Simulation summary

r2SCAN on HSE06 geometries gives the C_{Al}–O_{i} complex in α-aluminium oxide (+2 charge state, S = 1/2, symmetry close to C1) a sum of Al atomic spin populations of -0.01 electrons, a sum of C atomic spin populations of 0.00 electrons and a sum of O atomic spin populations of 1.01 electrons.

r2SCAN on HSE06 geometries predicts that interstitial H next to interstitial H in wurtzite AlN (P63mc) (charge -1, spin 1/2, about C3v symmetry) (remark: this charge is never the stable one) has a sum of Al atomic spin populations of 0.06 electrons, a sum of H atomic spin populations of 0.49 electrons and a sum of N atomic spin populations of 0.44 electrons.